Calculated properties

Calculations on the (112̄0) surface of C₃Cr₂NTi₂ (R3̄m, #166) (7.3 Å thick film) with SevenNet-l3i5 (machine-learned potential) yield a surface energy γ of 2.3 J/m².
With WC, we obtain for the (110) surface of Ag₄AlSc₅ (P4/mmm, #123) (9.6 Å thick film) (remark: doubtful: it includes the strain energy of another functional's geometry) a surface energy γ of 1.3 J/m².
With WC, we obtain for the (001) surface of Br₃CdIn (Pnma, #62) (15.1 Å thick film) (remark: doubtful: it includes the strain energy of another functional's geometry) a surface energy γ of 0.1 J/m².
With r2SCAN+rVV10, we obtain for the (110) surface of Al₂CoCu₂ (I4mm, #107) (6.3 Å thick film) (remark: doubtful: it includes the strain energy of another functional's geometry) a surface energy γ of 1.7 J/m².
Calculations on the (101̄0) surface of InPd₂Sr (P6₃/mmc, #194) (11.9 Å thick film) with LDA (VWN) (remark: doubtful: it includes the strain energy of another functional's geometry) yield a surface energy γ of 1.3 J/m².
With PBEsol+SOC, we obtain for the (010) surface of Fe₄GaZn (C2/m, #12) (4.0 Å thick film) (remark: doubtful: it includes the strain energy of another functional's geometry) a surface energy γ of 2.3 J/m².
With DFT-HSE06, we obtain for the (112̄0) surface of Co₂IrNi (P6̄m2, #187) (3.9 Å thick film) (remark: doubtful: it includes the strain energy of another functional's geometry) a surface energy γ of 2.0 J/m².
With PET-OMat-S (machine-learned potential), we obtain for the (100) surface of AlMg₂Pd₅ (Pbam, #55) (13.5 Å thick film) a surface energy γ of 1.4 J/m².
With DFT-r2SCAN, we obtain for the (110) surface of AlZr₄ (I4/m, #87) (9.9 Å thick film) a surface energy γ of 2.0 J/m².
With DFT-r2SCAN, we obtain for the (110) surface of CClO₂Pb (C2/m, #12) (4.1 Å thick film) a surface energy γ of 0.2 J/m².
With PET-OMat-S (machine-learned potential), we obtain for the (100) surface of MoCoNi2 (I4/mmm) (3.5 Å film) a surface energy γ of 2.5 J/m².
With DFT-HSE06, we obtain for the (10-10) surface of CaY2Cu6 (P6/mmm) (6.3 Å film) (remark: doubtful: it includes the strain energy of another functional's geometry) a surface energy γ of 1.2 J/m².
Calculations on the (110) surface of Ca₂V₂O₇ (calcium pyrovanadate) (C2/m, #12) (11.2 Å thick film) with r2SCAN+D3(BJ)-ATM yield a surface energy γ of 0.7 J/m².
Calculations on the (110) surface of Cu₄La₅Zn (P4/mmm, #123) (5.1 Å thick film) with DFT-r2SCAN yield a surface energy γ of 0.8 J/m².
With PET-OMat-S (machine-learned potential), we obtain for the (0001) surface of Co₃Sn₄ (R3̄m, #166) (8.8 Å thick film) a surface energy γ of 0.6 J/m².
Calculations on the (010) surface of Pb5Sn2Se7 (C2/m) (13.4 Å film) with DFT (LDA) (remark: doubtful: it includes the strain energy of another functional's geometry) yield a surface energy γ of 0.4 J/m².